Calculated properties

DFT-r2SCAN gives Mo substituting for Pd in PdCo2Si6 in P-3m1 (1 in 4) a density of states N(E) averaged over approximately E$_{F}$ ± 0.4 eV of 0.258 states/eV per atom.

DFT-PBE gives AgFe$_{3}$ in Pm-3m, no. 221 a net magnetic moment μ of 2.00 μB per atom.

PET-MAD-S 1.6+D3(BJ) (machine-learned potential) predicts that a Sb dopant on a S site (site 1 of 2) in Sn$_{3}$S$_{2}$Se$_{4}$ in Cm, no. 8 (site fraction 1/6) has a substitution energy of 2.00 eV.

DFT-PBE gives the (11-20) face of YLaO$_{3}$ in P-3m1, no. 164 (3.8 Å slab) a conduction band minimum below the vacuum level of 0.88 eV.

DFT-PBEsol predicts that Co$_{4}$NbTi in F-43m, no. 216 has a density of states N(E) averaged over approximately E$_{F}$ ± 0.4 eV of 1.517 states/eV per atom, a spin polarisation of the electronic states near the Fermi level of -6.98 % and a largest atomic spin magnetic moment of 0.262 Bohr magnetons.

SevenNet-0 (machine-learned potential) gives LaLi$_{3}$CSe in P3m1, no. 156 an enthalpy of formation of -0.55 eV per atom.

DFT-PBE gives ordered InSb$_{0.75}$P$_{0.25}$ in P-43m, no. 215 a compression modulus of 41 GPa.

PET-MAD-S 1.6 (machine-learned potential) predicts that the (0 0 1) face of HfNF in P-1, no. 2 (5.3 Å slab) has a specific surface energy of 1.34 J/m^2.

DFT-PBE gives Pt$_{3}$IrMo$_{4}$ in Pmm2, no. 25 (remark: doubtful: it includes the strain energy of another functional's geometry) an enthalpy of formation of -0.31 eV per atom.

revPBE predicts that SrF$_{2}$ in Pnma, no. 62 (remark: doubtful: it includes the strain energy of another functional's geometry) has an enthalpy of formation of -3.73 eV per atom. As measured, SrF2 (Fm-3m) has a formation enthalpy of -1214.6 kJ/mol (298 K).

DFT-PBEsol predicts that the (001) surface of Cr3S4 in C2/m (10.4 Å film) (remark: not the ground state) has a density of states N(E) averaged over approximately E$_{F}$ ± 0.2 eV of 0.465 states/eV per atom, a spin polarisation of the electronic states near the Fermi level of 34.13 % and a largest atomic spin magnetic moment of 2.663 Bohr magnetons.

MACE-MPA-0+D3(BJ) (machine-learned potential) predicts that ordered YBiSe$_{1.5}$Te$_{1.5}$ in Cm, no. 8 has a shear modulus (VRH average) of 18.75 GPa, an aggregate Young's modulus Y (VRH) of 47.89 GPa and a VRH Poisson's ratio of 0.277.